Simulation summary

A Ga atom (bonded to 4 O; 3.46 Å from the defect) at an O vacancy (charge 0; the missing O was bonded to 2 In and 1 Zn; nearest metals Zn at 1.7 Å, In at 1.8 Å, In at 2.2 Å, Zn at 2.7 Å and Zn at 3.1 Å) in amorphous InGaZnO4 was studied in LAK on r2SCAN geometries (remark: such values missed their lab check; a learned potential made the glass), where its quadrupole coupling C_Q of ⁷¹Ga equals 13.5 MHz.